Computed values

| Formula | Space group | System | Functional | Vacuum work function [eV] |
|---|---|---|---|---|
| SrPtAuAl5(1 0 3) surface | Imm2 | Au termination above 2 Al | r2SCAN | 4.03 |
| HoZn3(0 0 1) surface | Pnma | Ho termination above Zn | r2SCAN | 3.27 |
| TaV4W(1 1 1) surface | F-43m | 3 V termination above Ta | r2SCAN | 4.66 |
| HoOs2Si2 | I4/mmm | (001) surface, ending in half a plane of Ho over Si | r2SCAN | 2.59 |
| Zr3CoNiIrAl3(11-20) surface | P-6 | 2 Al termination above CoNiIr | r2SCAN | 4.20 |
| La3Ni2B2N3(1 1 0) surface | I4/mmm | La3B2N3 termination above 2 Ni | r2SCAN | 1.78 |
| BaPt2Sb2(1 1 -1) surface | C2/m | Sb termination above Pt | r2SCAN | 3.46 |
| ThCoSn(11-21) surface | P-62m | 2 Co termination above 2 Th | r2SCAN | 3.28 |
| CaP3(1 0 0) surface | P-1 | half a layer of P termination above P | r2SCAN | 4.39 |
| Zr3Ni2PdAl3(0001) surface | P-62m | Ni2Al3 termination above Zr3Pd | r2SCAN | 4.29 |
| Hf4BN3(1 0 0) surface | Pm-3m | Hf2N2 termination above Hf2BN | r2SCAN | 2.27 |
| Y2NiCu | Amm2 | (011) surface, ending in half a plane of Y over Y and Ni | r2SCAN | 2.86 |
| Pd5SbAs | P4/mmm | (001) surface, ending in PdSb over 2 Pd | r2SCAN | 4.81 |
| Sc3IrGa3Si2(0001) surface | P-62m | Sc3Ir termination above Ga3Si2 | r2SCAN | 4.08 |
| TiFePt2(0 0 1) surface | I4/mmm | TiFe termination above 2 Pt | r2SCAN | 4.26 |
| MnAu2(1 0 1) surface | I4/mmm | Au termination above Mn | r2SCAN | 4.66 |